Relaxed structures from a DFT study of interstitial O at the B core of the 90° Shockley partial in BAs (F-43m)

They can include metastable forms and reference structures, such as a clean host or a free molecule. Learned potentials proposed many of the starting structures, and made any amorphous part.

The defect in the dipole's cell (As288B288O), relaxed in r2SCAN:
577
Lattice="16.5858 -16.6472 0.0114 18.557 16.6472 -0.0169 0 0 13.5337" pbc="T T T"
As 17.328 -14.206 0.024
B 19.24 -13.496 0.027
As 13.287 -11.442 0.015
As 19.154 -11.425 0.018
B 15.24 -10.74 0.016
B 21.07 -10.703 0.015
As 9.283 -8.675 0.015
As 15.206 -8.66 0.009
As 21.041 -8.65 0.009
B 17.164 -7.968 0.01
As 17.182 -5.892 0.007
As 22.988 -5.915 0.003
B 24.934 -5.259 0.02
B 7.261 -5.163 0.007
B 19.146 -5.203 0.005
As 24.966 -3.208 0.029
As 7.202 -3.068 0.002
As 19.227 -3.129 0.004
B 3.216 -2.428 0.025
B 15.362 -2.418 -0.001
B 21.198 -2.448 -0.002
As 15.572 -0.344 0.028
B 0.987 0.354 0.035
B 17.557 0.352 0.003
As 17.789 2.424 0.009
As 29.997 2.377 0.016
As 6.484 2.489 0.016
B 25.823 3.016 0.034
B 19.78 3.119 0.005
B 31.938 3.128 0.01
B 13.98 3.173 0.018
As 25.848 5.136 0.015
As 14.071 5.224 0.012
As 19.887 5.194 0.006
B 27.84 5.848 0.003
B 16.015 5.902 0.007
B 21.871 5.877 0.008
As 10.251 7.976 -0.005
As 16.051 7.963 0.007
As 21.905 7.963 0.006
B 12.189 8.637 0.016
B 17.992 8.66 0.003
B 23.876 8.658 0.009
As 12.183 10.676 0.032
As 17.976 10.731 0.001
As 23.862 10.756 0.002
B 14.104 11.373 -0.004
B 19.913 11.433 0.001
As 19.838 13.509 0.002
B 15.941 14.178 -0.006
B 26.908 -2.582 0.108
As 2.99 -0.338 0.069
B 6.73 0.392 0.091
As 12.035 2.552 0.052
As 27.213 -0.588 0.41
B 11.393 0.599 0.467
B 9.809 0.64 1.192
As 29.49 -0.556 1.545
B 10.281 -5.115 1.646
As 10.303 -2.993 1.589
As 9.283 2.596 1.587
As 14.409 -14.215 1.711
B 16.335 -13.502 1.715
As 16.239 -11.431 1.707
As 22.038 -11.395 1.699
B 12.257 -10.782 1.705
B 18.174 -10.732 1.707
As 12.238 -8.67 1.695
As 18.14 -8.661 1.701
As 23.93 -8.646 1.682
B 8.292 -7.96 1.707
B 14.214 -7.971 1.7
B 20.081 -7.963 1.701
B 25.874 -8.002 1.698
As 25.874 -5.974 1.705
As 14.232 -5.876 1.696
As 20.098 -5.899 1.697
As 8.292 -5.833 1.695
B 16.216 -5.196 1.698
B 22.047 -5.218 1.695
As 22.114 -3.151 1.695
As 4.245 -3.101 1.718
As 16.299 -3.116 1.7
B 29.703 -2.582 1.697
B 24.066 -2.49 1.713
B 6.201 -2.361 1.731
B 18.288 -2.427 1.694
B 12.38 -2.345 1.664
As 18.483 -0.353 1.688
As 24.239 -0.407 1.68
B 20.484 0.343 1.664
B 33.231 0.347 1.685
B 14.671 0.37 1.723
As 14.89 2.442 1.705
As 20.742 2.412 1.688
As 3.637 2.455 1.714
B 28.872 2.983 1.703
B 16.856 3.126 1.701
B 22.779 3.077 1.69
B 5.512 3.197 1.698
B 11.157 3.328 1.709
As 28.828 5.121 1.694
As 16.961 5.198 1.698
As 22.857 5.169 1.695
As 11.197 5.323 1.707
B 24.859 5.836 1.715
B 13.138 5.938 1.702
B 18.924 5.891 1.697
B 7.36 5.973 1.652
As 13.158 7.973 1.707
As 18.964 7.968 1.696
As 24.878 7.957 1.701
B 15.088 8.657 1.698
B 20.923 8.663 1.695
As 15.073 10.711 1.698
As 20.91 10.747 1.694
B 16.993 11.419 1.693
B 22.864 11.458 1.695
As 16.92 13.486 1.687
B 18.83 14.199 1.691
As 18.617 16.29 1.699
B 27.805 -5.32 1.755
As 27.8 -3.293 1.798
As 12.697 -0.275 1.798
B 3.961 0.376 1.777
As 26.738 2.315 1.775
As 6.027 -0.262 1.882
B 26.194 0.285 1.937
As 9.813 -0.227 3.108
B 9.397 -2.293 3.296
As 32.279 -0.384 3.344
B 23.305 0.306 3.342
B 30.236 0.31 3.317
B 8.324 3.312 3.285
As 8.319 5.323 3.335
As 17.332 -14.206 3.406
B 19.24 -13.491 3.412
As 13.283 -11.45 3.395
As 19.152 -11.426 3.4
B 15.238 -10.746 3.395
B 21.071 -10.719 3.397
As 9.28 -8.68 3.396
As 15.206 -8.665 3.389
As 21.039 -8.664 3.391
B 11.251 -7.952 3.382
B 17.164 -7.972 3.391
B 22.969 -7.978 3.38
As 17.184 -5.896 3.386
As 22.974 -5.94 3.386
As 11.258 -5.832 3.363
B 24.915 -5.316 3.391
B 13.255 -5.162 3.387
B 19.145 -5.204 3.387
B 7.308 -5.108 3.397
As 24.93 -3.298 3.396
As 30.642 -3.209 3.408
As 13.309 -3.065 3.385
As 19.227 -3.132 3.383
As 7.294 -2.972 3.395
B 3.197 -2.433 3.403
B 15.341 -2.408 3.392
B 21.19 -2.445 3.382
As 21.353 -0.369 3.367
As 2.967 -0.341 3.421
As 15.549 -0.334 3.429
B 0.992 0.355 3.394
B 17.563 0.352 3.403
As 17.795 2.425 3.389
As 23.714 2.365 3.412
As 29.966 2.384 3.376
As 12.014 2.485 3.384
As 6.457 2.566 3.412
B 13.967 3.143 3.394
B 19.788 3.117 3.383
B 31.926 3.117 3.377
As 25.843 5.129 3.432
As 14.059 5.209 3.391
As 19.892 5.195 3.385
B 27.839 5.84 3.394
B 16.009 5.89 3.389
B 21.878 5.879 3.386
B 10.243 5.983 3.388
As 10.248 8.002 3.394
As 16.046 7.955 3.388
As 21.913 7.972 3.385
B 12.193 8.641 3.404
B 17.988 8.655 3.387
B 23.889 8.674 3.389
As 12.189 10.671 3.423
As 17.972 10.726 3.385
As 23.886 10.786 3.384
B 14.102 11.384 3.397
B 19.908 11.427 3.384
As 19.829 13.502 3.381
B 15.939 14.18 3.377
B 26.827 -2.593 3.506
B 11.777 0.396 3.473
B 25.813 3.009 3.476
B 6.918 0.572 3.718
As 26.516 -0.591 3.809
B 8.552 0.567 4.46
As 24.227 -0.564 4.927
As 9.177 2.535 4.949
As 10.29 -3.006 5.038
B 33.22 0.345 5.049
B 7.363 5.969 5.046
As 14.393 -14.219 5.09
B 16.326 -13.51 5.095
As 16.234 -11.438 5.089
As 22.034 -11.385 5.1
B 12.282 -10.751 5.086
B 18.17 -10.738 5.091
As 12.254 -8.656 5.074
As 18.136 -8.668 5.084
As 23.932 -8.643 5.074
B 8.289 -7.967 5.089
B 14.225 -7.967 5.077
B 20.075 -7.973 5.082
B 25.871 -7.981 5.094
As 25.873 -5.953 5.1
As 14.242 -5.881 5.069
As 20.09 -5.913 5.079
As 8.29 -5.844 5.084
B 27.809 -5.304 5.125
B 16.223 -5.198 5.076
B 22.033 -5.24 5.076
B 10.275 -5.126 5.062
As 22.085 -3.192 5.074
As 4.222 -3.121 5.087
As 16.31 -3.12 5.072
B 24.025 -2.577 5.072
B 29.662 -2.506 5.088
B 6.155 -2.367 5.086
B 12.339 -2.35 5.102
B 18.298 -2.427 5.074
As 18.499 -0.352 5.082
As 29.48 -0.412 5.056
B 20.477 0.348 5.066
B 3.838 0.372 5.128
B 14.58 0.371 5.138
As 14.883 2.44 5.089
As 20.731 2.419 5.08
As 3.631 2.461 5.097
B 16.857 3.122 5.08
B 22.749 3.099 5.082
B 28.953 3.087 5.095
B 5.512 3.218 5.105
B 11.119 3.186 5.068
As 11.171 5.243 5.07
As 16.961 5.196 5.08
As 22.847 5.182 5.083
As 28.879 5.175 5.081
B 13.117 5.903 5.084
B 18.925 5.887 5.078
B 24.845 5.858 5.099
As 13.146 7.952 5.09
As 18.963 7.963 5.078
As 24.872 7.966 5.085
B 15.084 8.638 5.08
B 20.922 8.656 5.078
As 15.074 10.693 5.079
As 20.905 10.739 5.075
B 16.992 11.416 5.076
B 22.856 11.444 5.075
As 16.924 13.489 5.072
B 18.837 14.2 5.074
As 18.629 16.291 5.064
As 27.799 -3.273 5.16
As 5.79 -0.284 5.187
As 12.498 -0.26 5.238
As 26.986 2.349 5.164
B 27.529 0.307 5.326
As 8.657 -0.262 6.433
As 11.274 -5.86 6.743
As 13.351 -3.103 6.745
B 9.134 -2.327 6.664
As 21.433 -0.378 6.724
B 23.485 0.307 6.698
B 30.413 0.305 6.717
As 23.753 2.374 6.743
B 8.341 3.264 6.68
As 8.318 5.289 6.729
As 17.327 -14.206 6.793
B 19.237 -13.496 6.796
As 13.287 -11.444 6.781
As 19.152 -11.425 6.786
B 15.242 -10.745 6.78
B 21.068 -10.702 6.785
As 9.282 -8.679 6.781
As 15.209 -8.668 6.77
As 21.041 -8.649 6.778
B 11.257 -7.967 6.763
B 17.165 -7.971 6.774
B 22.976 -7.958 6.766
As 17.186 -5.896 6.769
As 22.987 -5.913 6.772
B 24.933 -5.257 6.789
B 7.257 -5.17 6.776
B 13.271 -5.189 6.758
B 19.148 -5.205 6.77
As 24.966 -3.207 6.797
As 30.643 -3.225 6.763
As 7.189 -3.077 6.771
As 19.232 -3.131 6.767
B 3.213 -2.429 6.794
B 15.365 -2.42 6.761
B 21.202 -2.448 6.763
As 32.355 -0.377 6.75
As 2.985 -0.338 6.839
As 15.591 -0.344 6.771
B 0.984 0.353 6.803
B 17.57 0.351 6.761
As 17.794 2.424 6.771
As 29.997 2.376 6.783
As 6.487 2.49 6.786
As 12.059 2.554 6.79
B 25.823 3.016 6.801
B 19.783 3.119 6.77
B 31.938 3.127 6.777
B 13.998 3.177 6.773
As 25.848 5.134 6.781
As 14.074 5.228 6.776
As 19.888 5.194 6.772
B 27.84 5.846 6.77
B 10.247 5.949 6.76
B 16.018 5.903 6.772
B 21.871 5.876 6.774
As 10.25 7.979 6.766
As 16.051 7.963 6.773
As 21.905 7.962 6.772
B 12.189 8.638 6.784
B 17.992 8.659 6.77
B 23.874 8.655 6.776
As 12.182 10.677 6.8
As 17.976 10.73 6.769
As 23.859 10.752 6.77
B 14.104 11.373 6.764
B 19.913 11.432 6.769
As 19.837 13.508 6.77
B 15.942 14.179 6.761
B 26.908 -2.582 6.876
B 6.728 0.394 6.865
B 11.594 0.566 7.021
As 27.213 -0.587 7.177
B 9.948 0.565 7.763
As 10.308 -3.009 8.348
As 29.49 -0.556 8.312
As 9.325 2.541 8.306
As 14.243 -5.905 8.446
B 10.285 -5.128 8.408
B 12.398 -2.372 8.412
As 18.493 -0.356 8.446
As 24.238 -0.407 8.448
As 12.745 -0.297 8.441
B 20.49 0.343 8.429
B 7.361 5.971 8.419
As 14.408 -14.215 8.478
B 16.334 -13.503 8.482
As 16.238 -11.432 8.474
As 22.039 -11.396 8.467
B 12.257 -10.786 8.471
B 18.173 -10.733 8.475
As 12.239 -8.676 8.46
As 18.139 -8.662 8.468
As 23.931 -8.647 8.451
B 8.292 -7.963 8.474
B 14.22 -7.988 8.459
B 20.08 -7.962 8.468
B 25.874 -8.002 8.467
As 25.874 -5.974 8.474
As 20.098 -5.898 8.465
As 8.292 -5.838 8.461
B 27.804 -5.32 8.523
B 16.222 -5.205 8.46
B 22.046 -5.216 8.464
As 22.114 -3.15 8.463
As 4.244 -3.103 8.487
As 16.312 -3.124 8.454
B 29.702 -2.582 8.464
B 24.066 -2.489 8.481
B 6.2 -2.364 8.5
B 18.297 -2.43 8.456
B 33.229 0.346 8.453
B 3.959 0.375 8.545
B 14.708 0.363 8.464
As 26.738 2.315 8.542
As 14.901 2.44 8.463
As 20.744 2.412 8.454
As 3.639 2.454 8.481
B 28.871 2.982 8.47
B 16.863 3.125 8.464
B 22.779 3.077 8.458
B 5.515 3.195 8.466
B 11.179 3.301 8.458
As 28.828 5.119 8.46
As 16.963 5.197 8.463
As 22.857 5.168 8.462
As 11.203 5.307 8.466
B 24.859 5.835 8.482
B 13.14 5.934 8.467
B 18.926 5.891 8.463
As 13.158 7.971 8.474
As 18.964 7.967 8.463
As 24.878 7.956 8.468
B 15.088 8.656 8.465
B 20.923 8.663 8.462
As 15.072 10.71 8.465
As 20.91 10.746 8.462
B 16.993 11.418 8.46
B 22.864 11.457 8.463
As 16.919 13.485 8.455
B 18.829 14.199 8.459
As 18.615 16.29 8.467
As 27.8 -3.293 8.566
As 6.027 -0.266 8.652
B 26.194 0.285 8.704
As 9.861 -0.237 9.803
B 8.349 3.279 10.032
B 11.251 -7.958 10.148
B 22.969 -7.979 10.147
As 11.261 -5.842 10.126
B 13.271 -5.21 10.129
As 13.351 -3.141 10.1
B 15.362 -2.427 10.145
B 9.418 -2.298 10.051
As 21.352 -0.369 10.136
As 32.278 -0.384 10.112
B 23.304 0.307 10.11
B 30.236 0.31 10.084
B 11.833 0.387 10.082
As 29.966 2.384 10.143
As 12.036 2.471 10.14
B 31.926 3.117 10.145
As 8.329 5.301 10.088
B 10.25 5.968 10.15
As 19.829 13.501 10.149
B 15.938 14.18 10.144
As 17.332 -14.205 10.174
B 19.241 -13.491 10.178
As 13.282 -11.45 10.163
As 19.152 -11.426 10.167
B 15.238 -10.748 10.163
B 21.071 -10.72 10.163
As 9.28 -8.683 10.163
As 15.206 -8.667 10.157
As 21.038 -8.664 10.158
B 17.164 -7.973 10.158
As 17.185 -5.898 10.154
As 22.973 -5.941 10.154
B 24.915 -5.315 10.159
B 19.145 -5.204 10.155
B 7.312 -5.108 10.163
As 24.929 -3.297 10.164
As 30.641 -3.21 10.175
As 19.227 -3.132 10.151
As 7.303 -2.97 10.16
B 3.197 -2.433 10.171
B 21.189 -2.444 10.15
As 2.967 -0.342 10.188
As 15.58 -0.346 10.172
B 0.991 0.355 10.161
B 17.581 0.351 10.163
As 17.796 2.425 10.156
As 23.714 2.365 10.18
As 6.47 2.556 10.172
B 25.813 3.009 10.243
B 13.979 3.14 10.154
B 19.789 3.116 10.151
As 25.842 5.129 10.2
As 14.062 5.207 10.156
As 19.892 5.196 10.152
B 27.839 5.838 10.161
B 16.011 5.889 10.155
B 21.878 5.879 10.153
As 10.251 7.992 10.158
As 16.046 7.954 10.155
As 21.914 7.972 10.152
B 12.194 8.637 10.17
B 17.988 8.654 10.154
B 23.891 8.675 10.156
As 12.189 10.669 10.189
As 17.972 10.726 10.152
As 23.888 10.787 10.15
B 14.102 11.383 10.163
B 19.908 11.427 10.152
B 26.827 -2.593 10.274
B 6.936 0.562 10.477
As 26.515 -0.591 10.577
B 8.584 0.56 11.199
As 24.226 -0.563 11.695
As 12.673 -0.425 11.676
As 9.188 2.523 11.712
As 12.253 -8.655 11.843
As 23.935 -8.65 11.835
B 14.224 -7.966 11.847
B 20.075 -7.972 11.85
As 14.243 -5.882 11.839
As 20.088 -5.912 11.848
As 8.295 -5.841 11.849
B 16.223 -5.199 11.844
B 22.032 -5.24 11.844
B 10.281 -5.119 11.825
As 22.083 -3.191 11.843
As 16.311 -3.122 11.843
As 10.312 -2.997 11.795
B 24.023 -2.576 11.84
B 12.408 -2.454 11.788
B 18.297 -2.427 11.843
As 29.48 -0.412 11.823
B 20.474 0.349 11.836
B 33.22 0.345 11.816
As 20.729 2.419 11.849
B 16.855 3.122 11.849
B 22.748 3.099 11.85
B 11.127 3.161 11.836
As 11.175 5.226 11.833
As 16.96 5.197 11.848
As 28.879 5.175 11.849
B 18.925 5.887 11.845
B 7.369 5.958 11.804
As 18.963 7.963 11.845
B 15.083 8.636 11.847
B 20.922 8.657 11.845
As 15.073 10.691 11.845
As 20.906 10.739 11.842
B 16.992 11.415 11.843
B 22.858 11.445 11.842
As 16.923 13.488 11.838
B 18.836 14.199 11.841
As 18.629 16.291 11.83
As 14.393 -14.218 11.857
B 16.326 -13.509 11.863
As 16.233 -11.436 11.858
As 22.037 -11.388 11.863
B 12.281 -10.75 11.854
B 18.17 -10.737 11.858
As 18.134 -8.667 11.853
B 8.291 -7.964 11.855
B 25.873 -7.986 11.857
As 25.874 -5.956 11.864
B 27.809 -5.305 11.891
As 27.798 -3.274 11.927
As 4.227 -3.12 11.853
B 29.661 -2.506 11.855
B 6.163 -2.366 11.852
As 18.494 -0.353 11.855
As 5.799 -0.286 11.948
B 3.845 0.371 11.89
B 14.634 0.376 11.893
As 26.986 2.349 11.931
As 14.878 2.446 11.86
As 3.636 2.46 11.86
B 28.953 3.087 11.862
B 5.519 3.215 11.866
As 22.847 5.183 11.85
B 13.118 5.896 11.85
B 24.845 5.859 11.866
As 13.145 7.947 11.857
As 24.873 7.967 11.852
B 27.529 0.307 12.093
O 11.341 -0.143 12.799
As 8.671 -0.239 13.229
B 9.15 -2.305 13.436
B 8.336 3.263 13.447
B 11.257 -7.96 13.532
B 22.977 -7.962 13.529
As 11.272 -5.849 13.513
B 13.268 -5.175 13.53
As 30.643 -3.225 13.53
As 13.351 -3.087 13.522
As 21.43 -0.378 13.493
As 32.355 -0.377 13.517
B 23.482 0.307 13.466
B 30.413 0.305 13.484
As 23.752 2.374 13.511
As 8.317 5.288 13.491
B 10.248 5.944 13.523
